compound, space group, case, theory, remark, E_vac − E_VBM [eV]
Ba2VO4 (001), "I4/mmm, #139", 6.6 Å thick film, sX-LDA, doubtful: this k-mesh is coarse for a metal, 4.0
alpha-uranyl oxide (10-10), "P-3m1, #164", 9.8 Å thick film, DFT (PBEsol), -, 7.3
Pb2SnSTe2 (11-20), "P3m1, #156", 6.6 Å thick film, r2SCAN meta-GGA, -, 4.7
Ga2AlAs3 (10-10), "P31m, #157", 6.0 Å thick film, r2SCAN meta-GGA, -, 5.6
ordered Sn0.5Ge0.5O2 (001), "Pmmm, #47", 9.8 Å thick film, HSE06 hybrid DFT, -, 7.8
Al2Se3, -, "(110) film, about 7 Å thick, with Te for the outermost Se", DFT (PBEsol), -, 5.6
KTlCl4, I41/a, "(001) surface, 11.3 Å film", PBEsol+D3(BJ), -, 7.5
MgCd3S3Se, P3m1, "(11-20) surface, 8.3 Å film", DFT (PBEsol), -, 6.1
K2AgCoH6 (11-20), "P-3m1, #164", 11.2 Å thick film, HLE17, -, 4.9
Hg2Zn2SeTe3, P3m1, "(11-20) surface, 10.9 Å film", HSEsol, -, 5.6
NaSrAs, F-43m, "(110) surface, 15.1 Å film", DFT (PBEsol), -, 3.6
Rb2NiH4, -, "(100)-oriented film, thickness ≈ 9 Å, indices referred to the ordered cell", HLE16, -, 4.2
Ca5ZnO6 (010), "C2/m, #12", 14.9 Å thick film, r2SCAN meta-GGA, -, 3.5
monoclinic hafnium dioxide (110), -, 10.8 Å thick film, r2SCAN meta-GGA, -, 6.1
Ba2Se3 (010), "P-1, #2", 9.8 Å thick film, DFT (PBEsol), -, 3.8
Tl2ReCl6, Fm-3m, "(111) surface, 5.6 Å film", BLYP, not the ground state, 5.2
BeZnTe2, P3m1, "(11-20) surface, 10.3 Å film", r2SCAN meta-GGA, -, 5.5
Ruddlesden-Popper Sr3Fe2O6 (101), -, 3.7 Å thick film, r2SCAN+rVV10, not the ground state, 4.4
Re2SSeTe2, "P-1, #2", "2D slab, number of layers: 1", DFT-LDA, -, 5.2
KSnBr3, Cmcm, "(100) surface, 8.6 Å film", HSE06 hybrid DFT, -, 5.4
Mo2STe3, C2/m, "sheet, 1 layer", r2SCAN+rVV10, doubtful, 5.4
barium silicofluoride (110), "Fm-3m, #225", 6.0 Å thick film, HSE06 hybrid DFT, -, 9.5
AgZn2GaS4, -, "(100)-oriented film, approximately 11 Å in thickness, {110}-oriented with respect to the parent tetragonal axes", SOGGA, -, 6.1
Mg2Sc2MnS6 (110), "C2/m, #12", 15.7 Å thick film, HSE06 hybrid DFT, -, 6.0
HfZrS2Se2, P21/m, "sheet, 2 layers", HISS, -, 6.8
GaAlAsSb (11-20), "R3m, #160", 6.3 Å thick film, DFT (PBEsol), -, 5.0
bismuth orthoniobate (010), "C2/c, #15", 5.6 Å thick film, HISS+SOC, -, 9.2
Mg3S2Se, Immm, "(010) surface, 7.9 Å film", r2SCAN meta-GGA, -, 5.2
KInS (001), "Cmcm, #63", 12.0 Å thick film, r2SCAN meta-GGA, -, 3.8
SrRuNiO6 (11-20), "P312, #149", 10.0 Å thick film, TASK, -, 5.9
ordered Zr0.5Ti0.5I2, "Cm, #8", "2D slab, 3L", DFT-LDA, doubtful, 4.2
Ba2InO3F (100), "P4/nmm, #129", 8.3 Å thick film, HSE06 hybrid DFT, -, 5.0